Computed values

Crystal & Symmetry & Method & Remark & ΔE relative to P6222 [meV per atom] \\
\hline
quartz (SiO$_{2}$) & P3$_{2}$21 & r²SCAN & doubtful: it includes the strain energy of another functional's geometry & -7.74 \\
zircon-type LuPO4 & I41/amd & PBE+D3(BJ) & doubtful: it includes the strain energy of another functional's geometry & -75.92 \\
SnO$_{2}$ & P3$_{1}$21 & r²SCAN & doubtful: it includes the strain energy of another functional's geometry & -85.31 \\